Calculations on HfVTi2N4 (space group I4/mmm) with PBEsol (remark: not the ground state; doubtful) yield a volume of 9.7 Å³/atom.

With rVV10, we obtain for AlPGeS (space group P3m1) an energy of formation of -0.53 eV/atom.

Calculations on Li3NbS3Te (space group R3m) (biaxial ε∥ = +1%, (0001) plane) with r2SCAN yield an energy relative to the unstrained cell of 0.302 meV/atom and a mean in-plane stress, positive in tension of 0.164 GPa.

Calculations on K3BrI2 (space group P-3m1) with r2SCAN yield a lowest optical phonon at the zone centre (negative if imaginary) of 44.90 cm⁻¹.